[r2SCAN on r2SCAN+rVV10 geometries] silanol-terminated SiO2 (α-cristobalite, (101) face) with 4.9 single ≡Si–OH sites per nm², surface O atom (bonded to Si, and to Si of the adsorbate; level with the adsorbate-free surface's top heavy atom) beside the adsorbed product of the step O-H* + SiMe2(NMe2)2 → O-SiMe(NMe2)2* + CH4, coverage 0.61 per nm² (remark: the product may have lower forms): O Bader charge (ground state) = -1.62 e, Bader charge on core-ionised O, counting the hole's positive charge = -0.91 e
[DFT-r2SCAN] monoclinic hafnium oxide in P21/c, #14, Zr–O defect pair (Zr_Hf–O_i), charge -2: mean net Bader charge of 2 oxygen atoms located 3.0 Å from the center of the defect (algebraically lower of 2 site types there) = -1.33 e, Bader charge of one O atom 3.0 Å from the defect center (higher value of the 2 types at that distance) = -1.28 e, Q_Hf (Bader, single atom at r = 3.1 Å from the defect centre) = 2.65 e, Q_O (Bader, single atom at r = 3.1 Å from the defect centre) = -1.36 e, Q_O (Bader, single atom at r = 3.2 Å from the defect centre) = -1.34 e, Q_O (Bader, single atom at r = 3.3 Å from the defect centre) = -1.34 e
[DFT-r2SCAN] monoclinic ZrO2 in P21/c, Hg on Zr's site, charge -2: Q_O (Bader, single atom at r = 3.7 Å from the defect centre) = -1.31 e, Q_Zr (Bader, single atom at r = 3.9 Å from the defect centre) = 2.63 e, Q_O (Bader, single atom at r = 4.6 Å from the defect centre) = -1.36 e
[r2SCAN on r2SCAN+rVV10 geometries] bare MgO(100), surface O atom (bonded to C of the adsorbate; 3.5 Å above the adsorbate-free surface's top heavy atom) beside reacted CF2 (split into CO (with O from the slab, on Mg) and 2 × F (on Mg)), coverage 0.71 per nm² (remark: other products may be lower; less sure, as electrons probably drifted into a level that the hole pulls down): Bader charge on core-ionised O, counting the hole's positive charge = -0.65 e
[r2SCAN on r2SCAN+rVV10 geometries] fully OH-functionalized Si(111), one OH per top-layer atom, O atom (in ClMoO2; bonded to Mo; accepting an H bond from O; one of 2 alike) of the adsorbed product of the step O-H* + MoO2Cl2 → O-MoO2Cl* + HCl, coverage 0.87 per nm² (remark: an idealized termination; the product may have lower forms; less sure, as electrons probably drifted into a level that the hole pulls down): Bader charge on core-ionised O, counting the hole's positive charge = -0.57 e, extra electrons in the adsorbate's Bader volumes with the core hole relative to the ground state (overestimate of charge transfer) = 0.54
[DFT-r2SCAN] InGaZnO4 in P2/m, Zn on Ga's site next to a vacancy of O, Ga and Zn ordered in rows, charge +1, on the O site with 2 Ga at 1.88 to 2.15 Å and 2 Zn at 1.97 Å, atom: O with 1 Zn at 1.94 Å and 3 In at 2.19 to 2.22 Å, 1.9 Å from the defect: net Bader charge on O in the ground state = -1.28 e, O Bader charge variation ΔQ with respect to the perfect lattice = 0.02 e
[DFT-r2SCAN] cubic yttrium oxide, vacancy–H defect pair (v_Y–H_i), charge -2, on the Y site with 6 O at 2.25 to 2.33 Å, atom: O with 1 H at 0.98 Å and 3 Y at 2.33 to 2.42 Å, 1.0 Å from the defect: net Bader charge on O in the ground state = -1.45 e, O Bader charge variation ΔQ with respect to the perfect lattice = 0.02 e
[DFT-r2SCAN] alpha-quartz germanium dioxide, Si incorporated on the Ge sublattice (SiGe), charge 0: O Bader charge averaged over 4 atoms located 1.6 Å from the center of the defect = -1.45 e, Ge Bader charge averaged over 4 atoms located 3.1 Å from the center of the defect = 2.54 e, O Bader charge averaged over 4 atoms located 3.4 Å from the center of the defect = -1.26 e, O Bader charge averaged over 2 atoms located 3.6 Å from the center of the defect = -1.26 e, Q_O (Bader, single atom at r = 4.0 Å from the defect centre) = -1.26 e
[r2SCAN on r2SCAN+rVV10 geometries] bare α-Al2O3(1-102), surface O atom (bonded to 4 Al; 2.1 Å below the surface's top heavy atom; one of 10 alike): O Bader charge (ground state) = -1.68 e, Bader charge on core-ionised O, counting the hole's positive charge = -0.97 e
[DFT-r2SCAN] beta-gallium oxide in C2/m, #12, Zr incorporated on the Ga sublattice (ZrGa), charge +1, on the Ga site with 6 O at 1.94 to 2.07 Å: O Bader charge averaged over 3 atoms located 2.0 Å from the center of the defect = -1.30 e, Q_O (Bader, single atom at r = 2.1 Å from the defect centre) = -1.34 e, O Bader charge averaged over 2 atoms located 2.2 Å from the center of the defect = -1.33 e, Ga Bader charge averaged over 2 atoms located 3.1 Å from the center of the defect = 2.00 e, Ga Bader charge averaged over 2 atoms located 3.2 Å from the center of the defect = 2.00 e, Q_O (Bader, single atom at r = 3.2 Å from the defect centre) = -1.30 e
[r2SCAN on r2SCAN+rVV10 geometries] bare Ru(0001), O atom (in C3NiO3; bonded to C; O-C 1.14 Å) of the adsorbed product of the step Ni(CO)4 → Ni(CO)3* + CO*, coverage 0.99 per nm² (remark: the product may have lower forms): O Bader charge (ground state) = -1.12 e, Bader charge on core-ionised O, counting the hole's positive charge = -0.72 e, extra electrons in the adsorbate's Bader volumes with the core hole relative to the ground state (overestimate of charge transfer) = 0.90
[DFT-r2SCAN] amorphous HfO2 layer contacted on both sides by Pt(111), O atom (bonded to 2 Hf at 2.06 to 2.07 Å and 1 Pt at 2.21 Å; 2.3 Å into the amorphous HfO2 from the electrode's outer plane) in a stack (remark: one small model of the interface; the stack has a lower, rebuilt form): O Bader charge (ground state) = -1.22 e, change in the atom's electron count on creating its core hole, for bands within about 1 eV of the Fermi level = -0.03
[r2SCAN on r2SCAN+rVV10 geometries] Mo(110), with half a layer of O in threefold hollows (2×1), O atom (in C5MoO5; bonded to C; 3.6 Å above the adsorbate-free surface's top heavy atom; one of 2 alike) of reacted Mo(CO)6 (split into C5MoO5 (on Mo and O) and CO (on Mo)), coverage 0.89 per nm² (remark: other products may be lower): O Bader charge (ground state) = -1.11 e, Bader charge on core-ionised O, counting the hole's positive charge = -0.72 e, extra electrons in the adsorbate's Bader volumes with the core hole relative to the ground state (overestimate of charge transfer) = 0.89, initial-state O 1s CLS range over like atoms (max − min) = 0.17 eV
[DFT-r2SCAN] ordered Hf0.5Zr0.5O2 in Pc, #7, Sb incorporated on the Hf sublattice (SbHf), polar orthorhombic phase, Hf and Zr in alternate (001) planes, charge +1, atom: O with 1 Sb at 1.96 Å, 1 Hf at 2.22 Å and 1 Zr at 2.27 Å, 2.0 Å from the defect: net Bader charge on O in the ground state = -1.29 e, O Bader charge variation ΔQ with respect to the perfect lattice = 0.03 e
[DFT-r2SCAN] A-type lanthanum oxide, N–vacancy defect pair (NO–VO), charge +1, on the O site with 4 La at 2.37 to 2.45 Å and the O site with 6 La at 2.73 Å, atom: O with 6 La at 2.49 to 2.82 Å, 5.0 Å from the defect: net Bader charge on O in the ground state = -1.42 e
[r2SCAN on r2SCAN+rVV10 geometries] clean anatase TiO2(101), O atom (bonded to Mo) of intact adsorbed MoO2Cl2, coverage 0.86 per nm² (remark: partly dissociated, with a bond stretched by over 18%): O Bader charge (ground state) = -0.72 e, Bader charge on core-ionised O, counting the hole's positive charge = -0.47 e, extra electrons in the adsorbate's Bader volumes with the core hole relative to the ground state (overestimate of charge transfer) = 0.33
[r2SCAN on r2SCAN+rVV10 geometries] uncovered (111) face of rhodium, O atom (in C4MoO4; bonded to C; O-C 1.17 Å) of reacted Mo(CO)6 (split into C4MoO4 (on Rh) and 2 × CO (on Rh)), coverage 1.01 per nm² (remark: other products may be lower): O Bader charge (ground state) = -1.15 e, Bader charge on core-ionised O, counting the hole's positive charge = -0.74 e, extra electrons in the adsorbate's Bader volumes with the core hole relative to the ground state (overestimate of charge transfer) = 0.85
[r2SCAN on r2SCAN+rVV10 geometries] bare Cu(111), O atom (in O2; bonded to O, and to Cu of the surface) of reacted O3 (split into O2 (on Cu) and O (on Cu)), coverage 1.14 per nm² (remark: other products may be lower): O Bader charge (ground state) = -0.48 e, Bader charge on core-ionised O, counting the hole's positive charge = -0.36 e, extra electrons in the adsorbate's Bader volumes with the core hole relative to the ground state (overestimate of charge transfer) = 0.77
[r2SCAN on r2SCAN+rVV10 geometries] Ir(111) with a quarter monolayer of O adsorbed at fcc hollows in a (2×2) pattern, surface O atom (bonded to Ir, and to C of the adsorbate; 0.9 Å above the adsorbate-free surface's top heavy atom) beside reacted hexafluorobutadiene (split into F (on Ir) and C4F5 (on Ir and O)), coverage 0.98 per nm² (remark: other products may be lower): O Bader charge (ground state) = -1.12 e, Bader charge on core-ionised O, counting the hole's positive charge = -0.71 e
[DFT-r2SCAN] wurtzite ZnO in P63mc, Te on O's site, charge 0, atom: O with 5 Zn at 2.00 to 2.59 Å, 5.1 Å from the defect: net Bader charge on O in the ground state = -1.29 e, O Bader charge variation ΔQ with respect to the perfect lattice = -0.02 e
[DFT-r2SCAN] bixbyite indium oxide in Ia-3, #206, F–Si defect pair (FO–SiIn), charge +2, on the In site with 6 O at 2.13 to 2.23 Å: Q_O (Bader, single atom at r = 3.2 Å from the defect centre) = -1.27 e, Q_O (Bader, single atom at r = 3.3 Å from the defect centre) = -1.26 e, Q_O (Bader, single atom at r = 3.4 Å from the defect centre) = -1.27 e, Q_O (Bader, single atom at r = 3.5 Å from the defect centre) = -1.27 e, Q_O (Bader, single atom at r = 3.8 Å from the defect centre) = -1.27 e, Q_In (Bader, single atom at r = 3.9 Å from the defect centre) = 1.92 e
[DFT-r2SCAN] orthorhombic Hf0.5Zr0.5O2 film between (001)-oriented tungsten electrodes, O atom (bonded to 2 Hf at 2.10 to 2.14 Å and 2 W at 2.17 Å; 1.5 Å into the orthorhombic Hf0.5Zr0.5O2 from the electrode's outer plane that the polarization points towards) in a stack (remark: one small model of the interface): O Bader charge (ground state) = -1.33 e, change in the atom's electron count on creating its core hole, for bands within about 1 eV of the Fermi level = -0.02